Simulation summary

Within GGA-PBEsol, Cs$_{2}$NaSbSe$_{4}$ (space group No. 121) is found to have a total (electronic + ionic) dielectric constant of 8.
Within PET-OMAD-S (machine-learned potential), Sc$_{2}$AlN$_{3}$ (space group No. 12) is found to have a lowest optical phonon frequency at Γ (imaginary shown as negative) of 162.8 cm-1, a Tr(κ$_{L}$)/3 at 300 K of 9.822 W/(m·K) and an isotopically pure lattice thermal conductivity κ$_{pure}$ at 300 K, averaged over x, y and z of 9.823 W/(m·K).
PbGe$_{3}$O$_{8}$ (space group No. 65) was studied in LDA, where its calculated bandgap energy equals 0.5 eV.
HgTe (space group F-43m) (+2% uniaxial strain along [111]) was studied in HSE, where its energy difference ΔE with respect to the unstrained lattice equals 1.919 meV/atom and its uniaxial stress (+ tensile, − compressive) equals 1.129 GPa.
YGaO$_{3}$ (space group No. 167) was studied in HISS, where its atomic volume equals 11 Å³ per atom.
Tl3TeCl (space group C2/m) was studied in rVV10 (remark: doubtful: the gap is so narrow that the bands may be inverted), where its electron effective mass equals 0.46 m₀.
CaGaTaO$_{5}$ (space group No. 15) was studied in r²SCAN, where its electron effective mass equals 0.79 m₀.
In2Ga2AlN5 (space group R3m) was studied in GGA-PBEsol, where its lowest optical phonon frequency at Γ (imaginary shown as negative) equals 57.75 cm-1.
CsYHgBr$_{6}$ (space group No. 149) (under 1 GPa) was studied in MGGAC, where its calculated minimum vertical band gap equals 3.184 eV.
AgHSe (space group No. 39) ((100) plane strained biaxially by +3%) was studied in HSE06+D3(BJ) (remark: doubtful: it relaxed to a cell whose proportions differ from the given one's by over 8%; without LO-TO splitting), where its highest optical phonon frequency at Γ equals 2348 cm-1.
NaCuC$_{2}$ (space group No. 123) (under uniaxial strain of +1% in the [100] direction, other dimensions fixed) was studied in GGA-PBEsol, where its energy difference ΔE with respect to the unstrained lattice equals 0.220 meV/atom and its uniaxial stress (+ tensile, − compressive) equals 0.411 GPa.
Within r²SCAN, KTlGe$_{2}$Br$_{6}$ (space group No. 146) is found to have an electron effective mass of 0.45 m₀.
Within GW (G0W0@r²SCAN), MgScAlO4 (space group Imma) is found to have a calculated bandgap energy of 6.9 eV.
Within r²SCAN+D3(BJ), HgGaI$_{4}$ (space group No. 2) is found to have a ρ of 5.503 g/cm3, a mean NN distance of 2.566 angstrom, a unit-cell edge length a of 7.237 angstrom, a lattice constant b of 7.321 angstrom, a c-axis length of 10.48 angstrom and a mean first-shell distance ⟨R⟩ for the I site of 2.614 angstrom.
Within MS0, SrNi$_{2}$Si$_{2}$ (space group No. 139) ((001) plane strained biaxially by -1.2%) is found to have an atomic volume of 16 Å³ per atom.
Within r²SCAN, Cu$_{5}$Ga (space group No. 65) is found to have a lowest optical phonon frequency at Γ (imaginary shown as negative) of 140.0 cm-1.
IrAg2Co3 (space group P2/m) was studied in r²SCAN (remark: without LO-TO splitting), where its highest optical phonon frequency at Γ equals 258 cm-1.
Sr4GeTeI2 (space group P2/m) (-3% uniaxial strain along [100]) was studied in r²SCAN, where its atomic volume equals 38 Å³ per atom.
Pb$_{2}$GeSn (space group No. 156) was studied in LDA, where its lowest optical phonon frequency at Γ (imaginary shown as negative) equals 22.44 cm-1.
Within r²SCAN+D3(BJ)-ATM, Rb4OBrI (space group I4mm, tetragonal) is found to have an atomic volume of 38 Å³ per atom.
Within r²SCAN+D3(BJ), LiMgHgP (space group No. 216) (remark: doubtful: it includes the strain energy of another functional's geometry) is found to have a formation energy of -0.4 eV atom⁻¹.
RbKLi$_{2}$Se$_{2}$ (space group No. 99) ((110) plane strained biaxially by +1.5%) was studied in r²SCAN, where its atomic volume equals 26 Å³ per atom.
CsAlS2 (space group C2/c) (+1.6% uniaxial strain along [010]) was studied in MACE-MPA-0 (machine-learned potential), where its energy difference ΔE with respect to the unstrained lattice equals 0.382 meV/atom and its uniaxial stress (+ tensile, − compressive) equals 0.237 GPa.
Ru$_{2}$NiPtO$_{8}$ (space group No. 71) was studied in GGA-PBEsol, where its calculated bandgap energy equals 0.0 eV.